Task: estimate the r2SCAN result for La2Zn2O5 (Pnma).
Answer: K 122 GPa